We ran rev-vdW-DF2//r2SCAN+rVV10 on the etch step (*Ge)GeCl3 + H(g) → *Ge• + GeHCl3(g) (H• breaking the last Ge-Ge back bond) on Ge(111) covered by 1 ML H (one per top Ge atom) (1.25 nm² cell) (remark: not checked against measurements; its electronic state is in doubt) and found that its reaction energy ΔE = E(separated products) − E(separated reactants) is -1.05 eV, its reaction energy before product desorption, relative to the separated reactants is -1.32 eV and its E<sub>des</sub> of the gaseous product is 0.27 eV.
We ran RPBE//rev-vdW-DF2 on the reaction RhCl(PF3)* → RhCl* + PF3* on Rh(100) (remark: this method puts whole depositions too far uphill) and found that its energy change of the surface reaction, each species adsorbed on its own is -0.28 eV.
We ran HSE06-D3(BJ)//r2SCAN+rVV10 with a CCSD(T) cluster correction on the reaction GeH2C4H9* → GeH3* + CH2C(CH3)2(g) (β-hydride elimination; the group's β H atom goes to the Ge atom that bore the alkyl) at the two atoms of one dimer (Ge-GeH2C4H9 and Ge-H) on otherwise H-covered Si(001)-2×1, with its top layer of Ge (2.36 nm² cell) (remark: not checked against measurements) and found that its energy of reaction including desorption of the gaseous product is 1.22 eV, its reaction energy excluding product desorption is 1.00 eV and its gaseous product desorption energy is 0.22 eV.
When the reaction Al(N(CH3)2)Cl2* → AlCl2* + N(CH3)2* on Al/Cu-terminated η2-CuAl(001) (axes b < c < a) is calculated with rev-vdW-DF2 (remark: this method puts whole depositions too far uphill), the energy change of the surface reaction, each species adsorbed on its own is 0.62 eV.
When the reaction Si-O + NH3 → Si-NH2 + H-O of one molecule with one Si-O bond in low-density a-SiO<sub>2</sub> (at one 1.63 Å bond picked for a low transition state, with the attacked Si bonded to 4 O, and the leaving O to 2 Si at an angle of 125° to the bond) is calculated with PBE0-D3(BJ) on r2SCAN+rVV10 geometries (remark: the same calculation in r2SCAN+rVV10 missed its lab check on reaction energies; the glass is a bond-switching model), the ΔE<sub>r</sub> with respect to the isolated gas molecule and the empty glass host (exothermic if < 0) is 0.21 eV.
When the reaction N2H4* → NH2NH* + H* on Ir(111) precovered with 2.5 Me-amd per nm² (1.61 nm² cell, Me-amd: N,N'-dimethylacetamidinate) is calculated with r2SCAN+rVV10//rev-vdW-DF2 (remark: not checked against measurements), the energy change of the surface reaction, each species adsorbed on its own is -0.33 eV.
We ran r2SCAN+rVV10 on the reaction O-H* + (O)2BCl* → (O)3B* + HCl (later ligand exchange; following O-H* + BCl3 → O-BCl2* + HCl and then O-H* + O-BCl2* → (O)2BCl* + HCl; the grafted B is bonded to two O and one OH of the surface) on hydroxylated alpha-Al<sub>2</sub>O<sub>3</sub> (0001) surface with 15.3 bridging OH groups per square nanometre (1.37 nm² cell) (remark: not checked against measurements) and found that its ΔE to the non-interacting products (reaction energy) is 0.39 eV, its reaction energy, final state = products on the surface before desorption is -0.14 eV and its product desorption energy is 0.54 eV.
We ran optB88-vdW//rev-vdW-DF2 on the reaction Al(CH3CH(CH2)CH3)3* → Al(CH3CH(CH2)CH3)2* + CH3CH(CH2)CH3* on Al/Cu-terminated θ-CuAl2(101) (remark: this method puts whole depositions too far uphill) and found that its energy change of the surface reaction, each species adsorbed on its own is -0.55 eV.